Calculated properties

α-cristobalite SiO2(101) with 4.9 single silanols per nm², reaction O-BBr2* + H2O → O-BBr(OH)* + HBr (co-reactant's ligand exchange; following O-H* + BBr3 → O-BBr2* + HBr; the grafted B is bonded to one O of the surface), 1.63 nm² cell by HSE06-D3(BJ)//r2SCAN+rVV10 with a ωB97M-V cluster correction (remark: not checked against measurements) => initial-state adsorption energy ΔE_ads (negative if energetically favourable) -1.13 eV, E(separated products) − E(separated reactants) -0.59 eV, energy change on going from infinitely separated reactants to surface-bound products, before any desorb -0.93 eV, volatile by-product desorption energy 0.35 eV
Ge(111) covered by 1 ML H (one per top Ge atom), etch step (*Ge)3GeCl + HF(g) → (*Ge)2GeClF + *GeH (HF breaking the Ge-Ge back bond), 1.25 nm² slab cell by ωB97M-V//r2SCAN+rVV10 (remark: not checked against measurements) => initial-state adsorption energy E_ads (negative values indicate binding) -0.27 eV, ΔE_rxn (separated reactants → product) 0.57 eV
(0001) surface of α-Al2O3, hydroxylated with 15.3 bridging OH per nm², reaction O-H* + Y(MeCp)3 → O-Y(MeCp)2* + MeCpH (first ligand exchange), A_cell = 1.37 nm² by rev-vdW-DF2//r2SCAN+rVV10 (remark: not checked against measurements; a ligand has slipped in that state) => initial-state adsorption energy ΔE_ads (negative if energetically favourable) -0.88 eV
AlN(10-10), with one NH2 on each top Al and one H on each top N, reaction N-H* + SiCl4 → N-SiCl3* + HCl (first ligand exchange), 0.93 nm² cell by r2SCAN+rVV10 (remark: not checked against measurements) => binding energy before reaction (negative if bound) -1.01 eV, energy of reaction between isolated reactants and isolated products -0.17 eV, reaction energy excluding product desorption (separated reactants to adsorbed products) -0.63 eV, energy of desorption of the gaseous product 0.46 eV
Si(111)-(2×2) adatom and rest-atom structure, clean, etch step CF4(g) → CF3 (on 1 Si) + F (on 1 Si), with the surface's Si-Si parted (CF4 breaking its C-F bond), 1.54 nm² slab cell by HSE06-D3(BJ)//r2SCAN+rVV10 (remark: not checked against measurements) => initial-state adsorption energy E_ads (negative values indicate binding) -0.16 eV, ΔE_rxn (separated reactants → product) -1.97 eV, overall reaction energy of the same dissociative step from non-interacting reactants to the most stable final state found (which may not be bonded as written) -2.96 eV